Simulation summary

gas-phase ligand exchange between VCl4 and SiH(CH3)3 to form VHCl3 and SiCl(CH3)3
functional: ωB97X-D3(BJ)
V-Cl distance (reacting bond in the first reactant): 2.12 Å
V-Cl Mayer bond order (reacting bond in the first reactant): 1.20
Hirshfeld charge on the V in the first reactant: 0.34 e
Si-H distance (reacting bond in the second reactant): 1.49 Å
Si-H Mayer bond order (reacting bond in the second reactant): 0.94
Hirshfeld charge on the Si in the second reactant: 0.36 e